compound, system, functional, remark, result
"a 2-atom Ag cluster on Mo(110), with half a layer of O in threefold hollows (2×1)", "lowest form found, unreacted with the surface", RPBE, the same calculation in r2SCAN+rVV10 missed its lab check; rests on an intact structure that is metastable against reacting with the surface, "energy per atom to break the cluster up completely into isolated adatoms on the surface 0.09 eV; energy to remove one atom from the cluster as an isolated adatom 0.18 eV; ΔE per atom relative to bulk metal 0.43 eV; average binding energy per atom of the supported cluster, free-atom reference (positive = bound) 1.59 eV"
Sn6 cluster on Pt(111), "most stable structure located, not reacted with the substrate", r²SCAN+rVV10, "this method missed its lab check; a larger cell may hold a lower, longer shape; the program warned about an electronic state", "energy per atom to break the cluster up completely into isolated adatoms on the surface -0.43 eV; energy to remove one atom from the cluster as an isolated adatom -1.13 eV; average binding energy per atom of the supported cluster, free-atom reference (positive = bound) 5.01 eV; reaction energy for dissociation into adsorbed fragments of 4 and 2 atoms -1.35 eV; reaction energy for dissociation into adsorbed fragments of 3 and 3 atoms -1.45 eV"
manganese cluster (n = 3) on a monolayer MoTe2 support, "most stable structure located, not reacted with the substrate", PBEsol, the same calculation in r2SCAN+rVV10 missed its lab check; an atom lies within the surface; includes the cost of raising sunken adatoms to the surface; rests on an intact structure that is metastable against reacting with the surface, energy per atom to break the cluster up completely into isolated adatoms on the surface -1.05 eV
Bi_6 on unpassivated Si(100) p(2×2) (buckled-dimer reconstruction), "most stable structure located, not reacted with the substrate", PBEsol, the same calculation in r2SCAN+rVV10 missed its lab check, "energy per atom to break the cluster up completely into isolated adatoms on the surface 0.65 eV; energy to remove one atom from the cluster as an isolated adatom 1.11 eV; average binding energy per atom of the supported cluster, free-atom reference (positive = bound) 3.53 eV; reaction energy for dissociation into adsorbed fragments of 4 and 2 atoms -0.30 eV; reaction energy for dissociation into adsorbed fragments of 3 and 3 atoms 0.18 eV"
a 6-atom Mn cluster on bare GaAs(110), "lowest form found, unreacted with the surface", r²SCAN+rVV10, "this method missed its lab check; a larger cell may hold a lower, longer shape; rests on an intact structure that is metastable against reacting with the surface; its magnetic state differs between methods; the flat form isn't level", "energy per atom to break the cluster up completely into isolated adatoms on the surface 0.24 eV; energy to remove one atom from the cluster as an isolated adatom 0.34 eV; average binding energy per atom of the supported cluster, free-atom reference (positive = bound) 2.57 eV; reaction energy for dissociation into adsorbed fragments of 3 and 3 atoms 0.38 eV"
Fe6 cluster on Ti(0001), "most stable structure located, not reacted with the substrate", RPBE, "the same calculation in r2SCAN+rVV10 missed its lab check; a larger cell may hold a lower, longer shape; the slab's magnetism may be an artefact; its magnetic state differs between methods", "energy per atom to break the cluster up completely into isolated adatoms on the surface 0.19 eV; energy to remove one atom from the cluster as an isolated adatom 0.14 eV; ΔE per atom relative to bulk metal 0.22 eV; average binding energy per atom of the supported cluster, free-atom reference (positive = bound) 4.04 eV; reaction energy for dissociation into adsorbed fragments of 4 and 2 atoms 0.38 eV"
Nb_6 on clean Ti-terminated TiN(111), "most stable structure located, not reacted with the substrate", RPBE, "the same calculation in r2SCAN+rVV10 missed its lab check; a larger cell may hold a lower, longer shape; the program warned about an electronic state; the slab's magnetism may be an artefact", energy per atom to break the cluster up completely into isolated adatoms on the surface 0.81 eV; energy to remove one atom from the cluster as an isolated adatom 1.04 eV
Zn_2 adsorbed on pristine rutile TiO2(110), "most stable structure located, not reacted with the substrate", PBEsol, the same calculation in r2SCAN+rVV10 missed its lab check; depends on the slab's thickness, "energy per atom to break the cluster up completely into isolated adatoms on the surface 0.53 eV; energy to remove one atom from the cluster as an isolated adatom 1.06 eV; ΔE per atom relative to bulk metal 0.80 eV; average binding energy per atom of the supported cluster, free-atom reference (positive = bound) 0.78 eV"